DFT results

Calculations on KNdPdO3 (C2/m, #12) with DFT-r2SCAN yield a mh* along b of 1.1 m_0 and an effective mass of holes in the c direction of 18 m_0.
Calculations on ZrRh4Sn6 (I-42m) with DFT-r2SCAN yield a calculated electronic band gap of 0.00 eV.
With DFT-r2SCAN, we obtain for Tl2Sb2OF10 (P2/c, #13) an electric field gradient Vzz at O of 13.0 ×10²¹ V/m², an EFG asymmetry parameter η at the O site of 0.53, an O NQCC (absolute value) of 8.04 MHz and an O NQR frequency ν_NQR (highest line) of 2.30 MHz.
With DFT-r2SCAN, we obtain for SrPd5Ge3 (Cmcm, #63) a ρλ along the worst axis of 27.9 ×10⁻¹⁶ Ω m².